## tetragonal TiIrRhSn [No. 119]
HSE06 results
remark: doubtful: the average over energy may be far from the value at the Fermi level itself, and can even change the other way
DOS within ~0.2 eV of E_F: 0.083 states/eV per atom

## Rh3Zn2Sb [P-3m1]
PBEsol results
DOS within ~0.2 eV of E_F: 0.549 states/eV per atom
Hill-averaged shear modulus G_H: 46.85 GPa
Hill Young's modulus E_H: 130.0 GPa
elastic stiffness constant C11: 287.5 GPa
elastic stiffness constant C12: 158.7 GPa
elastic stiffness constant C13: 134.5 GPa

## tetragonal SnTiGe₂Te₂ [No. 99], +2.4% [001] uniaxial strain
rev-vdW-DF2 results
DOS within ~0.2 eV of E_F: 0.477 states/eV per atom
E(ε) − E(0): 2.510 meV/atom
uniaxial normal stress (compression negative): 1.350 GPa

## orthorhombic Hf₂WSi₆ [No. 21]
HSE06 results
DOS within ~0.2 eV of E_F: 0.181 states/eV per atom

## orthorhombic Nb₂BC [No. 38], in the V₂BC lattice
r2SCAN results
DOS within ~0.2 eV of E_F: 0.289 states/eV per atom
mean carrier speed at the Fermi energy: 7.801 10⁵ m/s

## trigonal TaWSi₂C₄ [No. 156]
revTPSS results
DOS within ~0.2 eV of E_F: 0.412 states/eV per atom

## tetragonal Al₂Si [No. 129], in the Mg₂Si lattice
PBEsol results
DOS within ~0.2 eV of E_F: 0.530 states/eV per atom

## PtPb3SeTe3 [R3m]
PBEsol results
DOS within ~0.2 eV of E_F: 0.434 states/eV per atom

## tetragonal Mn₂CoAl₃ [No. 123]
PBEsol results
DOS within ~0.2 eV of E_F: 0.466 states/eV per atom
DOS spin polarization near E_F: -27.92 %
Hill-averaged shear modulus G_H: 96.38 GPa
Hill Young's modulus E_H: 238.6 GPa
elastic stiffness constant C11: 312.0 GPa
elastic stiffness constant C12: 71.08 GPa

## rhombohedral BaIrF₆ [No. 166], (11-20) biaxial strain, ε = +1.5%
r2SCAN results
DOS within ~0.2 eV of E_F: 0.709 states/eV per atom
DOS spin polarization near E_F: -99.95 %

## orthorhombic MnCo₂Sn₃ [No. 65], (100) biaxial strain, ε = +1%
HSE06 results
remark: doubtful: it relaxed to a cell whose proportions differ from the given one's by over 8%
DOS within ~0.2 eV of E_F: 0.272 states/eV per atom
DOS spin polarization near E_F: 26.90 %
maximum local spin moment: 4.050 Bohr magnetons
E(ε) − E(0): 1.640 meV/atom
average in-plane stress (tensile positive): 1.352 GPa

## orthorhombic Ni₅In [No. 65]
PBEsol results
DOS within ~0.2 eV of E_F: 1.356 states/eV per atom
DOS spin polarization near E_F: -50.66 %
Hill-averaged shear modulus G_H: 75.04 GPa
Hill Young's modulus E_H: 199.2 GPa
maximum local spin moment: 0.321 Bohr magnetons
Poisson's ratio from the Hill-averaged bulk and shear moduli: 0.328

## NbMn4Mg [F-43m]
r2SCAN results
DOS within ~0.2 eV of E_F: 0.596 states/eV per atom
DOS spin polarization near E_F: -3.26 %
maximum local spin moment: 3.760 Bohr magnetons

## Rh2CdHg3 [Cmmm], +3% uniaxial strain along [010], other dimensions held
HISS+SOC results
DOS within ~0.2 eV of E_F: 0.247 states/eV per atom
E(ε) − E(0): 7.966 meV/atom
uniaxial normal stress (compression negative): 4.533 GPa

## trigonal Ge₂Si₃C₃ [No. 156], +4.5% shear deformation between [11-20] and [1-100]
AM05 results
DOS within ~0.2 eV of E_F: 0.302 states/eV per atom
E(ε) − E(0): -0.238 meV/atom
shearing stress: 3.861 GPa

## hexagonal CrN [No. 187]
PBEsol results
DOS within ~0.2 eV of E_F: 0.664 states/eV per atom
mean carrier speed at the Fermi energy: 3.467 10⁵ m/s
Hill-averaged shear modulus G_H: 255.6 GPa
Hill Young's modulus E_H: 630.0 GPa
elastic stiffness constant C11: 740.0 GPa
elastic stiffness constant C12: 188.6 GPa
measured: CrN (Fm-3m): Young's modulus 400 GPa (298 K)

## hexagonal Sr₂Cu₂SiGe [No. 187]
PBEsol+U results
DOS within ~0.2 eV of E_F: 0.746 states/eV per atom

## rhombohedral Zr₂Pt₃Al [No. 166]
AM05 results
DOS within ~0.2 eV of E_F: 1.071 states/eV per atom

## CuRh2Al [Fm-3m]
r2SCAN results
DOS within ~0.2 eV of E_F: 0.903 states/eV per atom
mean carrier speed at the Fermi energy: 3.824 10⁵ m/s

## orthorhombic Sr₂PdPtSn₆ [No. 38]
HSE06 results
DOS within ~0.2 eV of E_F: 0.307 states/eV per atom

## ScRhGe [P-62m], on the lattice of ScCuGe
HISS results
DOS within ~0.2 eV of E_F: 0.250 states/eV per atom

## monoclinic Hf₂Ti₂CN [No. 6]
r2SCAN results
DOS within ~0.2 eV of E_F: 0.491 states/eV per atom
direction-averaged ω_p: 3.880 eV
bulk resistivity × MFP, directional mean: 13.69 10⁻¹⁶ Ω m²

## trigonal MgIr₂Sn₂ [No. 164], (11-20) biaxial strain, ε = -0.75%
HSE06 results
DOS within ~0.2 eV of E_F: 0.318 states/eV per atom
E(ε) − E(0): 1.794 meV/atom
average in-plane stress (tensile positive): -2.137 GPa

## tetragonal YScZnAg [No. 99]
PBEsol results
DOS within ~0.2 eV of E_F: 0.948 states/eV per atom
mean carrier speed at the Fermi energy: 2.531 10⁵ m/s
Hill-averaged shear modulus G_H: 32.66 GPa
Hill Young's modulus E_H: 85.95 GPa
elastic stiffness constant C11: 102.5 GPa
elastic stiffness constant C12: 63.75 GPa